Calculated properties

At the r²SCAN+rVV10 level, a single Ru adatom on Mo(110) with Au in a quarter of its top layer (remark: the added element's arrangement is assumed) shows a nearest-neighbor Mo distance at the saddle point of the minimum-barrier hop of 2.19 Å, an elevation above the unadsorbed surface's outermost atom at the activated state of the easiest hop of 1.30 Å, a Bader charge at the saddle point for the most favorable hop of -0.31 e and a size of the adatom's Hirshfeld spin moment at the activated state of the easiest hop of 0.00 Bohr magnetons.
According to DFT (PBEsol), an isolated Rh adatom on Rh(111) with 0.25 ML of Mo substituted into the surface layer (remark: the added element's arrangement is assumed) has a minimum adatom–Mo distance in the ground-state adsorption geometry of 2.27 Å, an adatom z coordinate at its ground-state site, with the clean surface's topmost atom at z = 0 of 1.80 Å, an atoms-in-molecules (AIM) charge at the lowest-energy site of -0.17 e and a Hirshfeld spin moment (absolute value) of the adsorbed atom at its global-minimum adsorption site of 0.00 Bohr magnetons.
According to DFT (PBEsol), a single Ru adatom on the Cu_0.75Mo_0.25 top layer of Cu(100) (remark: the added element's arrangement is assumed) has a minimum adatom–Mo distance in the ground-state adsorption geometry of 2.13 Å, an adatom z coordinate at its ground-state site, with the clean surface's topmost atom at z = 0 of 1.44 Å, an atoms-in-molecules (AIM) charge at the lowest-energy site of -0.20 e and a Hirshfeld spin moment (absolute value) of the adsorbed atom at its global-minimum adsorption site of 0.19 Bohr magnetons.
At the r²SCAN+rVV10 level, a single Mo adatom on a pseudomorphic Mo monolayer on W(110) (remark: the added element's arrangement is assumed) shows a minimum adatom–Mo distance in the ground-state adsorption geometry of 2.39 Å, an adatom z coordinate at its ground-state site, with the clean surface's topmost atom at z = 0 of 1.81 Å, an atoms-in-molecules (AIM) charge at the lowest-energy site of -0.13 e and a Hirshfeld spin moment (absolute value) of the adsorbed atom at its global-minimum adsorption site of 0.00 Bohr magnetons.
At the r²SCAN+rVV10 level, a single Ru adatom on the Ta_0.75Mo_0.25 top layer of Ta(110) (remark: the added element's arrangement is assumed) shows a minimum adatom–Mo distance in the ground-state adsorption geometry of 2.38 Å, an adatom z coordinate at its ground-state site, with the clean surface's topmost atom at z = 0 of 1.66 Å, an atoms-in-molecules (AIM) charge at the lowest-energy site of -0.89 e and a Hirshfeld spin moment (absolute value) of the adsorbed atom at its global-minimum adsorption site of 0.00 Bohr magnetons.
According to r²SCAN+rVV10, an isolated Ru adatom on Ru(0001) with 0.25 ML of Mo substituted into the surface layer (remark: the added element's arrangement is assumed) has a minimum adatom–Mo distance in the ground-state adsorption geometry of 2.33 Å, an adatom z coordinate at its ground-state site, with the clean surface's topmost atom at z = 0 of 1.76 Å, an atoms-in-molecules (AIM) charge at the lowest-energy site of -0.22 e and a Hirshfeld spin moment (absolute value) of the adsorbed atom at its global-minimum adsorption site of 0.00 Bohr magnetons.
According to rev-vdW-DF2, a single Ag adatom on bare β-Mo2N(001) has a nearest-neighbor Mo distance at the saddle point of the minimum-barrier hop of 2.65 Å, an elevation above the unadsorbed surface's outermost atom at the activated state of the easiest hop of 2.27 Å, a Bader charge at the saddle point for the most favorable hop of -0.21 e and a size of the adatom's Hirshfeld spin moment at the activated state of the easiest hop of 0.00 Bohr magnetons.